DFT results

diamond(110):H, neutral As atom on C's site, 1.07 nm² slab cell
functional: rev-vdW-DF2//r²SCAN+rVV10
remark: r2SCAN+rVV10 missed its lab check; a carrier lies partly on the slab's underside; its electronic state is in doubt
segregation energy from the fifth atomic layer to the second atomic layer (negative if favourable): -0.97 eV
segregation energy from the fifth atomic layer to the third atomic layer (negative if favourable): -0.25 eV
segregation energy from the fifth atomic layer to the fourth atomic layer (negative if favourable): -0.05 eV
segregation energy from the fifth atomic layer to the top atomic layer, with that site's H gone to the gas as ½ H2 (negative if favourable): -5.38 eV